an O vacancy near the interface of HfO2/SiO2 on Si(001) (model 2) (3.1 Å into the amorphous HfO2 from interface 3, the second interface of SiO2 with HfO2, at a site bonded to 3 Hf) was studied in HSE06 hybrid DFT (remark: one site in one model), where its total spin magnetic moment (q = +2) equals 0.00 Bohr magnetons and its d_min(Hf–Hf) across the vacancy, q = +2 equals 3.20 Å. Within r2SCAN meta-GGA, an extra Mo atom in hydrogenated amorphous silicon, with 10% H (charge 0, mean over cells) (remark: a learned potential made the glass; an electronic state is unsure) is found to have a total magnetic moment in the initial state of migration of 0.0 Bohr magnetons, a d_min(Mo–X), X = any atom, migration initial state of 1.94 Å and a host strain energy at the start of the migration path of 3.18 eV. interstitial H near the interface of ZrO₂/SiO₂ on Si(001) (0.7 Å into the amorphous SiO2 from interface 1, the upper (001) face of Si against SiO2, bonded to 2 Si at charge +1, bonded to 1 Zr at charge -1) was studied in HSE06 hybrid DFT (remark: one site in one model; its depth differs with its charge), where its total spin magnetic moment (q = +1) equals 0.00 Bohr magnetons, its shortest interatomic distance from the H atom to a bonded neighbour, Si, charge state +1 equals 1.577 Å and its IAO atomic charge of H for the defect in charge state +1 equals -0.17 e. interstitial oxygen close to the interface of Al₂O₃ with the (0001) face of 4H-SiC (5.0 Å into 4H-SiC from interface 2, C face (0001̄) of 4H-SiC against Al₂O₃, bonded to 1 C + 2 Si at charge +2 and to 3 Si at charge -2) was studied in HSE06 hybrid DFT (remark: one site in one model; involves a charge that breaks a bond of the interface's own), where its total spin magnetic moment (q = -1) equals 1 Bohr magnetons, its shortest interatomic distance from the O atom to a bonded neighbour, C, charge state -1 equals 1.389 Å, its IAO atomic charge of O for the defect in charge state -1 equals -0.65 e and its largest atomic Hirshfeld spin population, on C, charge state -1 equals 0.56 Bohr magnetons. an O vacancy with added 2 H near the interface of SiO2 on Si(001) (model 3) (distance from interface 1 into the amorphous SiO₂: 1.8 Å) was studied in HSE06 hybrid DFT (remark: one site in one model; the passivant doesn't stay bonded at the defect), where its total spin magnetic moment (q = +2) equals 0.00 Bohr magnetons. an ordinary germanium-germanium bond near the boundary between nitridated GeO₂ and the Ge(001) surface (layer: amorphous GeO₂, distance from interface 2: 0.1 Å, bonded atoms: 3 Ge + 1 O) was studied in HSE06 hybrid DFT (remark: one site in one model), where its total spin magnetic moment (q = -2) equals 0.00 Bohr magnetons and its shortest distance across the site, Ge-Ge (charge state -2) equals 2.49 Å. near-interfacial V_In defect containing 2 added H atoms, a-HfO₂ on a-In₂O₃ (distance from interface 1 into the amorphous In₂O₃: 0.8 Å) was studied in HSE06 hybrid DFT (remark: one site in one model), where its total spin magnetic moment (q = -1) equals 0.00 Bohr magnetons. Within HSE06 hybrid DFT, interstitial-type O defect near the boundary of non-crystalline ZrO₂ on non-crystalline Al₂O₃ (site in a-ZrO₂ at 3.2 Å from interface no. 2, bound to 2 O in the +2 state and to 3 Zr in the -2 state) (remark: one site in one model; its depth differs with its charge) is found to have a total spin magnetic moment (q = +2) of 0.00 Bohr magnetons, an O–O bond length, the shortest bond of the O atom, in charge state +2 of 1.395 Å and an IAO atomic charge of O for the defect in charge state +2 of -0.02 e. an O vacancy with added N near the interface of amorphous HfO2 on amorphous SiO2 (0.8 Å into the amorphous SiO2 from interface 1) was studied in HSE06 hybrid DFT (remark: one site in one model), where its total spin magnetic moment (q = 0) equals 1 Bohr magnetons, its shortest interatomic distance from the N atom to a bonded neighbour, Si, charge state 0 equals 1.736 Å, its IAO atomic charge of N for the defect in charge state 0 equals -0.75 e and its largest atomic Hirshfeld spin population, on N, charge state 0 equals 0.72 Bohr magnetons. O-site N near the a-SiO₂/a-InGaZnO₄ interface (at a depth of 0.3 Å in amorphous SiO₂ from interface 1, with 1 In, 1 Si and 1 Zn nearest neighbors) was studied in HSE06 hybrid DFT (remark: one site in one model; its depth differs with its charge), where its total spin magnetic moment (q = +4) equals 1 Bohr magnetons, its shortest interatomic distance from the N atom to a bonded neighbour, O, charge state +4 equals 1.320 Å, its IAO atomic charge of N for the defect in charge state +4 equals 0.01 e and its largest atomic Hirshfeld spin population, on N, charge state +4 equals 0.58 Bohr magnetons. Within HSE06 hybrid DFT, C interstitial (C_i) near the interface, nitrided SiO₂ on 4H-SiC polar faces (5.6 Å into the amorphous SiO2 from interface 2, the C face, (000-1), of 4H-SiC against nitrided SiO2, bonded to 2 O + 1 Si at charge +2, bonded to 1 O + 2 Si at charge -2) (remark: one site in one model) is found to have a total spin magnetic moment (q = 0) of 0.00 Bohr magnetons, a shortest interatomic distance from the C atom to a bonded neighbour, O, charge state 0 of 1.216 Å and an IAO atomic charge of C for the defect in charge state 0 of -0.19 e. Within HSE06 hybrid DFT, the oxygen vacancy with an added nitrogen atom near the interface of amorphous Al₂O₃ deposited on β-Ga₂O₃(2̄01) (β-Ga₂O₃, 1.1 Å from interface 1) (remark: one site in one model) is found to have a total spin magnetic moment (q = 0) of 1 Bohr magnetons, a shortest interatomic distance from the N atom to a bonded neighbour, Ga, charge state 0 of 1.875 Å, an IAO atomic charge of N for the defect in charge state 0 of -0.58 e and a largest atomic Hirshfeld spin population, on N, charge state 0 of 0.77 Bohr magnetons. Within HSE06 hybrid DFT, interstitial H near the interface of pseudomorphic In0.5Ga0.5As on InP(001) (3.4 Å into the InP from interface 1, bonded to 1 P at charge +1, bonded to 1 In at charge -1) (remark: one site in one model) is found to have a total spin magnetic moment (q = 0) of 1 Bohr magnetons, a shortest interatomic distance from the H atom to a bonded neighbour, P, charge state 0 of 1.451 Å, an IAO atomic charge of H for the defect in charge state 0 of -0.01 e and a largest atomic Hirshfeld spin population, on In, charge state 0 of 0.32 Bohr magnetons. Within HSE06 hybrid DFT, an O vacancy with added H near the interface of amorphous Al2O3 on amorphous SiO2 (2.6 Å into the amorphous Al2O3 from interface 1) (remark: one site in one model) is found to have a total spin magnetic moment (q = 0) of 1 Bohr magnetons, a shortest interatomic distance from the H atom to a bonded neighbour, Al, charge state 0 of 1.602 Å, an IAO atomic charge of H for the defect in charge state 0 of -0.23 e and a largest atomic Hirshfeld spin population, on Al, charge state 0 of 0.54 Bohr magnetons. Within HSE06 hybrid DFT, N on Si's site with added H near the interface of pseudomorphic Si0.75Ge0.25 on Si(001) (in the Si₀.₇₅Ge₀.₂₅, 0.3 Å away from interface 1) (remark: one site in one model; the passivant doesn't stay bonded at the defect) is found to have a total spin magnetic moment (q = 0) of 0.00 Bohr magnetons. Within HSE06 hybrid DFT, an As vacancy with added O near the interface of Al₂O₃ on cation-terminated In₀.₅Ga₀.₅As(001) (2.0 Å into the In₀.₅Ga₀.₅As from interface 1, its upper cation-terminated (001) face against Al₂O₃) (remark: one site in one model) is found to have a total spin magnetic moment (q = 0) of 1 Bohr magnetons, a shortest interatomic distance from the O atom to a bonded neighbour, Ga, charge state 0 of 1.883 Å, an IAO atomic charge of O for the defect in charge state 0 of -0.78 e and a largest atomic Hirshfeld spin population, on In, charge state 0 of 0.32 Bohr magnetons. Within rev-vdW-DF2 on r²SCAN+rVV10 geometries, one Cl atom on suspended monolayer hexagonal BN with a single B vacancy, its 3 rim atoms substituted with O (at the point of landing) is found to have a total spin moment M_s of 1 Bohr magnetons. interstitial-type F defect near the boundary of non-crystalline HfO₂ on non-crystalline InGaZn₄O₇ (1.9 Å into the amorphous InGaZn4O7 from interface 1, bonded to 2 Zn at charge -1) was studied in HSE06 hybrid DFT (remark: one site in one model; the defect moves or rebonds away from this site), where its total spin magnetic moment (q = -1) equals 0.00 Bohr magnetons, its shortest interatomic distance from the F atom to a bonded neighbour, Zn, charge state -1 equals 2.002 Å and its IAO atomic charge of F for the defect in charge state -1 equals -0.76 e. an O vacancy with added F near the interface of SiO2 on the polar faces of Al0.25Ga0.75N (1.0 Å into the amorphous SiO2 from interface 1, the metal face, (0001), of Al0.25Ga0.75N against SiO2) was studied in HSE06 hybrid DFT (remark: one site in one model), where its total spin magnetic moment (q = 0) equals 1 Bohr magnetons, its shortest interatomic distance from the F atom to a bonded neighbour, Si, charge state 0 equals 1.746 Å, its IAO atomic charge of F for the defect in charge state 0 equals -0.47 e and its largest atomic Hirshfeld spin population, on Ga, charge state 0 equals 0.43 Bohr magnetons. interstitial Rh in Si-rich a-SiN:H (13 at.% H) (charge state 0, averaged over cells) was studied in r2SCAN meta-GGA (remark: the glass is a bond-switching model), where its total magnetic moment in the initial state of migration equals 1 Bohr magnetons, its d_min(Rh–X), X = any atom, migration initial state equals 2.17 Å and its host strain energy at the start of the migration path equals 2.92 eV. monolayer penta-PdSe₂ (free-standing) containing Sb_Se was studied in HSE06 hybrid DFT (remark: such sites, shapes and spins missed their lab check), where its total magnetic moment (spin only) in charge state +1 equals 0.0 Bohr magnetons, its separation between the Sb atom and its closest neighbour, Se, for q = +1 equals 2.46 Å, its Bader charge of the Sb atom in charge state +1 equals 0.87 e, its total magnetic moment (spin only) in charge state 0 equals 1 Bohr magnetons, its separation between the Sb atom and its closest neighbour, Se, for q = 0 equals 2.53 Å and its Bader charge of the Sb atom in charge state 0 equals 0.68 e. C on Ga's site with added H near the interface of Al2O3 on GaN(0001) (interface 1 (Al₂O₃ on Ga-polar GaN(0001)), 3.3 Å into the GaN) was studied in HSE06 hybrid DFT (remark: one site in one model; the passivant doesn't stay bonded at the defect), where its total spin magnetic moment (q = +3) equals 1 Bohr magnetons and its largest atomic Hirshfeld spin population, on C, charge state +3 equals 0.47 Bohr magnetons. Within RPBE-D3(0) on r²SCAN+rVV10 geometries, one Cl guest atom on free-standing monolayer 1H-MoS₂ in which one S of the top face is swapped for O (at the penetration transition state) (remark: bonds of the sheet break open; new bonds form within the sheet) is found to have a total spin moment M_s of 1 Bohr magnetons. Within HSE06 hybrid DFT, interstitial O near the SiO₂/Si₀.₅Ge₀.₅(001) interface, with Si₀.₅Ge₀.₅ strained to match Si (on the amorphous SiO₂ side of interface 2 at 3.7 Å, 1 O + 1 Si neighbours in the 0 state and 2 Si in the -2 state) (remark: one site in one model; its depth differs with its charge) is found to have a total spin magnetic moment (q = -2) of 0.00 Bohr magnetons, a shortest interatomic distance from the O atom to a bonded neighbour, Si, charge state -2 of 1.617 Å and an IAO atomic charge of O for the defect in charge state -2 of -0.94 e.